DFT results

CeAl<sub>4</sub>C<sub>4</sub> [I4/m] / r²SCAN / number of 5d electrons per cerium atom in filled states: 1.9 / number of 4f electrons per cerium atom in filled states: 1.1 / cerium 4f band centre (filled states only, valence band top at zero): -0.94 eV / number of 3p electrons per aluminum atom in filled states: 1.5 / number of 2p electrons per carbon atom in filled states: 3.7 / carbon 2p band centre (filled states only, valence band top at zero): -2.48 eV
Ba<sub>3</sub>YAl<sub>2</sub>O<sub>8</sub> [P2/c] / r²SCAN / number of 5p electrons per barium atom in filled states: 5.9 / barium 5p band centre (filled states only, valence band top at zero): -10.49 eV / number of 4d electrons per yttrium atom in filled states: 1.3 / yttrium 4d band centre (filled states only, valence band top at zero): -2.12 eV / number of 3p electrons per aluminum atom in filled states: 0.7 / aluminum 3p band centre (filled states only, valence band top at zero): -2.40 eV
Y8PtP3Se4 [R-3m] / r²SCAN / number of 4d electrons per yttrium atom in filled states: 2.0 / number of 5d electrons per platinum atom in filled states: 9.0 / mean energy of the filled platinum 5d states measured from the Fermi level: -3.73 eV / number of 3p electrons per phosphorus atom in filled states: 4.0 / mean energy of the filled phosphorus 3p states measured from the Fermi level: -3.21 eV / number of 4p electrons per selenium atom in filled states: 4.7
Gd<sub>3</sub>OsO<sub>7</sub> [Amm2] / r²SCAN / number of 5d electrons per gadolinium atom in filled states: 1.2 / gadolinium 5d band centre (filled states only, valence band top at zero): -3.57 eV / number of 4f electrons per gadolinium atom in filled states: 7.1 / gadolinium 4f band centre (filled states only, valence band top at zero): -3.33 eV / number of 5d electrons per osmium atom in filled states: 5.2 / osmium 5d band centre (filled states only, valence band top at zero): -4.39 eV
CdPdRh2O6 [Cmmm] / r²SCAN / number of 2p electrons per oxygen atom in filled states: 4.9 / mean energy of the filled oxygen 2p states measured from the Fermi level: -4.02 eV
B2Ir5Sc2Zn [P4/mbm, #127] / r²SCAN / number of 2p electrons per boron atom in filled states: 2.6 / mean energy of the filled boron 2p states measured from the Fermi level: -5.26 eV
TiAgAuZn [F-43m] / r²SCAN / number of 3d electrons per titanium atom in filled states: 3.1 / mean energy of the filled titanium 3d states measured from the Fermi level: -1.80 eV / number of 4d electrons per silver atom in filled states: 9.8 / mean energy of the filled silver 4d states measured from the Fermi level: -5.40 eV / number of 5d electrons per gold atom in filled states: 9.6 / mean energy of the filled gold 5d states measured from the Fermi level: -5.26 eV
Cs3In5Ga4 [I-4m2] / r²SCAN / number of 5p electrons per cesium atom in filled states: 5.9 / cesium 5p band centre (filled states only, valence band top at zero): -10.05 eV / number of 5s electrons per indium atom in filled states: 1.1 / indium 5s band centre (filled states only, valence band top at zero): -5.46 eV / number of 5p electrons per indium atom in filled states: 2.1 / indium 5p band centre (filled states only, valence band top at zero): -2.70 eV